Within GGA-PBE, orthorhombic tridymite (SiO2) [C2221] (+0.75% uniaxial strain along [100]) is found to have an energy relative to the unstrained cell of 0.045 meV/atom and a uniaxial stress, positive in tension of 0.404 GPa. Within r²SCAN, rhombohedral Al2 La1 O6 Y1 [R32] (-2% uniaxial strain along [0001]) is found to have an energy relative to the unstrained cell of 5.252 meV/atom and a uniaxial stress, positive in tension of -7.801 GPa. Si6C4SnGe [P1] (+1% biaxial strain in the (001) plane) was studied in LAK, where its calculated band gap equals 0.00 eV. MnCo7 [P4/mmm] (-1.2% biaxial strain in the (001) plane) was studied in GGA-PBEsol, where its strain normal to the (001) plane equals 1.240 %. trigonal Cd3 S2 Se2 Sn1 [P3m1] was studied in PBEsol+U (remark: doubtful), where its hole mass (harmonic mean over directions) equals 1.227 m_e. Within GGA-PBE, rhombohedral Cl1 Cu1 I1 Na1 [R3m] (at 2 GPa) (remark: doubtful) is found to have a volume of 25.7 Å³ per atom. rhombohedral Ga1 Li1 S2 [R3m] was studied in PBEsol+D3, where its mean electron effective mass equals 0.35 electron masses. orthorhombic C1 Ge2 [Imm2] was studied in GFN1-xTB (tight binding), where its volume equals 16.0 Å³ per atom. trigonal Ge1 Hf1 O8 Si2 [P3m1] was studied in BLYP, where its hole mass (harmonic mean over directions) equals 1.721 m_e. NaI [Fm-3m] was studied in rSCAN, where its calculated smallest direct gap equals 4.353 eV. When NaI (Fm-3m) is measured, the band gap is 5.9 eV (300 K, Tl-activated scintillator). Within GGA-PBEsol, cubic ZnS (+2% biaxial strain in the (001) plane) is found to have an energy relative to the unstrained cell of 4.251 meV/atom and a mean in-plane stress, positive in tension of 1.750 GPa. Within GGA-PBE, tetragonal As1 In3 Sb2 [I-4m2] is found to have a formation energy of -0.15 eV per atom. pyrite-type SnO2 [Pa-3] (-1% biaxial strain in the (111) plane) was studied in GGA-PBEsol (remark: doubtful), where its hole mass (harmonic mean over directions) equals 2.530 m_e. monoclinic La4 O9 Y2 [C2/m] (+0.8% biaxial strain in the (001) plane) was studied in GGA-PBE, where its longest distance from La to its first shell of neighbours equals 2.718 Å and its strain normal to the (001) plane equals -1.128 %. rhombohedral Al1 Ga1 S6 Sc2 [R3] was studied in GGA-PBEsol, where its elastic constant C13 equals 59.00 GPa, its elastic constant C33 equals 121.3 GPa, its elastic constant C44 equals 23.69 GPa, its Poisson's ratio (Hill average) equals 0.358, its longitudinal speed of sound in a polycrystal equals 6.112 km/s and its transverse speed of sound in a polycrystal equals 2.873 km/s. Within GGA-PBEsol, monoclinic Al8 C3 Sn3 [C2/m] (at 2.5 GPa) (remark: doubtful) is found to have a density of states within about 0.4 eV of the Fermi level of 0.256 states/eV per atom. SnSi3O8 [P2/m] was studied in revPBE, where its mean electron effective mass equals 0.38 electron masses. Within PET-OMat-S (machine-learned potential), YScAlN3 [Imm2] (-2% biaxial strain in the (010) plane) is found to have a volume of 11.5 Å³ per atom. Re3Mn3In2C2 [P-4m2] (-3% biaxial strain in the (001) plane) was studied in SCAN (remark: not the ground state), where its density of states within about 0.2 eV of the Fermi level equals 0.657 states/eV per atom, its spin polarisation near the Fermi level equals -26.71 % and its largest spin moment on one atom equals 3.108 μB. cubic Co2 Fe1 Tl1 [Fm-3m] was studied in GGA-PBE, where its mean Fermi velocity equals 5.192 10⁵ m/s and its largest spin moment on one atom equals 2.896 μB. Pb2ZrHfO6 [P4mm] was studied in GGA-PBE, where its lowest optical phonon at the zone centre (negative if imaginary) equals -70.98 cm⁻¹, its mean electronic relative permittivity equals 6.005, its long-wavelength refractive index (mean over directions) equals 2.450 and its birefringence (extraordinary less ordinary index) equals -0.070. Within MS2, Ta2NbCN2 [P3m1] (remark: doubtful: it includes the strain energy of another functional's geometry) is found to have a formation energy of -0.86 eV per atom. Within r²SCAN, monoclinic C1 O3 Tl2 [C2/m] (+3% biaxial strain in the (010) plane) is found to have a lattice constant a of 11.36 Å, a lattice constant b of 5.408 Å, a lattice constant c of 7.127 Å, a density of 7.227 g/cm³, a mean distance to the nearest neighbour of 1.778 Å and a shortest distance from C to its first shell of neighbours of 1.294 Å. In experiments on unstrained C1 O3 Tl2 (monoclinic, C2/m), the density is 7.11 g/cm³ (298 K). tetragonal In4 N5 Y1 [I4/m] (+1.5% biaxial strain in the (001) plane) was studied in GGA-PBEsol, where its mean electron effective mass equals 0.10 electron masses.